First-principles data

With DFT (r2SCAN), we obtain for AlIn2 [I4/mcm] a hyperbolic bandwidth of 0.00 eV and a mean interband ε″ (800–2500 nm) of 88.